K2UWO6 (space group I4/mmm) was studied in r²SCAN+U, where its mean Bader basin volume (K) equals 16.9 Å³, its mean Bader basin volume (U) equals 15.3 Å³, its mean Bader basin volume (W) equals 9.7 Å³ and its mean Bader basin volume (O) equals 13.9 Å³.
Na<sub>3</sub>Sc<sub>2</sub>PaS<sub>6</sub> (sodium scandium protactinium sulfide) (space group C2/m) was studied in r2SCAN, where its mean Bader basin volume (Na) equals 9.1 Å³, its mean Bader basin volume (Sc) equals 10.7 Å³, its mean Bader basin volume (Pa) equals 20.1 Å³ and its mean Bader basin volume (S) equals 31.0 Å³.
PdCu3Al2 (space group Fddd) was studied in r2SCAN, where its mean Bader basin volume (Pd) equals 21.1 Å³, its mean Bader basin volume (Cu) equals 13.8 Å³ and its mean Bader basin volume (Al) equals 7.4 Å³.
Ca2PtPuO6 (space group C2/m) was studied in r²SCAN+U, where its mean Bader basin volume (Ca) equals 12.3 Å³, its mean Bader basin volume (Pt) equals 20.5 Å³, its mean Bader basin volume (Pu) equals 14.3 Å³ and its mean Bader basin volume (O) equals 13.6 Å³.
Within r2SCAN, Mn2ZnIn (space group P4/mmm) is found to have a mean Bader basin volume (Mn) of 14.4 Å³, a mean Bader basin volume (Zn) of 16.3 Å³ and a mean Bader basin volume (In) of 20.6 Å³.
hexagonal samarium sesquioxide (space group P-3m1) was studied in r2SCAN, where its mean Bader basin volume (Sm) equals 15.5 Å³ and its mean Bader basin volume (O) equals 14.1 Å³.
intermetallic Ti<sub>3</sub>PdAu (space group I4mm) was studied in r2SCAN, where its mean Bader basin volume (Ti) equals 13.9 Å³, its mean Bader basin volume (Pd) equals 19.7 Å³ and its mean Bader basin volume (Au) equals 21.8 Å³.
intermetallic Cs<sub>11</sub>K<sub>3</sub> (space group Immm) was studied in r2SCAN, where its mean Bader basin volume (Cs) equals 102.6 Å³ and its mean Bader basin volume (K) equals 150.3 Å³.
Within r2SCAN, Pd<sub>2</sub>InO<sub>4</sub> (palladium indium oxide) (space group I4<sub>1</sub>/a) is found to have a mean Bader basin volume (Pd) of 13.1 Å³, a mean Bader basin volume (In) of 11.4 Å³ and a mean Bader basin volume (O) of 10.4 Å³.
Within r2SCAN, La<sub>6</sub>Sn<sub>3</sub>O<sub>2</sub> (lanthanum tin oxide) (space group I4/mmm) is found to have a mean Bader basin volume (La) of 24.9 Å³, a mean Bader basin volume (Sn) of 47.9 Å³ and a mean Bader basin volume (O) of 14.5 Å³.
intermetallic Co<sub>3</sub>Ni<sub>13</sub> (space group Amm2) was studied in r2SCAN, where its mean Bader basin volume (Co) equals 10.3 Å³ and its mean Bader basin volume (Ni) equals 10.6 Å³.
Within r2SCAN, InCrO4Cl (space group C2/m) is found to have a mean Bader basin volume (In) of 12.3 Å³, a mean Bader basin volume (Cr) of 7.3 Å³, a mean Bader basin volume (Cl) of 29.8 Å³ and a mean Bader basin volume (O) of 17.2 Å³.